Computed values

Task: estimate the DD-PBE0 on HSE06 geometries result for the Y_La–Y_La pair in hexagonal lanthana (P-3m1, No. 164) (charge +1, spin 1/2, about Cs symmetry, nucleus: O with 1 O at 2.36 Å, 2 Y at 2.56 Å and 4 La at 2.64 to 3.08 Å, with the most spin).
Answer: isotropic ¹⁷O hyperfine coupling a -53.0 MHz, axial ¹⁷O hyperfine coupling b (A∥ = a + 2b) -91.3 MHz, quadrupole coupling eQVzz/h of ¹⁷O -10.6 MHz and net spin on the atom (in its Voronoi cell) 0.611 electrons

Q: What does harmonic transition-state theory on RPBE//rev-vdW-DF2 give for the reaction Rh(cod)(Cp)* → Rh(cod)* + (Cp)* on Rh(111) precovered with 7.6 O per nm² (1.57 nm² cell, cod: 1,5-cyclooctadiene) (remark: the layer has a lower arrangement that the search missed; the search may have missed a lower arrangement of the layer; the path may rise further; any barrier to entering the layer is left out; only an estimate, as no saddle converged; may be too fast, as any rise to the separated fragments isn't counted)?
A: The log10 of the reaction probability per collision from the gas (300 °C, if the layer doesn't block it) is -15.1.

Task: estimate the LAK with a full core hole on r²SCAN geometries result for an O atom (neighbours In at 2.07 Å (which has 6 O), In at 2.07 Å (6 O), In at 2.15 Å (6 O)) in amorphous In-Zn mixed oxide with a molar In-to-Zn ratio of 5:1 (non-defective cell, melt-quench realization 2, spectrum broadened by 1 eV, photon energies calibrated using the experimental ZnO peak) (remark: such values missed their lab check; a learned potential made the glass).
Answer: onset of the O K-edge absorption (where the cross-section reaches 0.25 Mb) 531.42 eV, centroid of the O K-edge absorption (over 528 to 548 eV) 537.98 eV, peak energy of the O K-edge absorption (1st of 4 peaks) 533.7 eV, peak energy of the O K-edge absorption (2nd of 4 peaks) 537.7 eV, peak energy of the O K-edge absorption (3rd of 4 peaks) 540.2 eV and peak energy of the O K-edge absorption (4th of 4 peaks) 543.3 eV

Task: estimate the CCSD(T)//ωB97X-D3(BJ) result for the bimolecular gas-phase exchange Al(C2H5)2(CH3) + Zn(C2H5)2 → Al(C2H5)3 + Zn(C2H5)(CH3) (remark: not checked against measurements).
Answer: reaction enthalpy at 298 K -0.7 kJ/mol